DFT results

gas-phase reaction Ge(vinyl)Cl3 → GeHCl3 + C2H2 by transition-state theory on ωB97M(2)//PBE0-D3(BJ) (remark: not checked against measurements) => base-10 logarithm of the high-pressure limiting rate constant (in s⁻¹) at 200 °C -32.2, base-10 logarithm of the high-pressure limiting rate constant (in s⁻¹) at 300 °C -24.2, base-10 logarithm of the high-pressure limiting rate constant (in s⁻¹) at 400 °C -18.6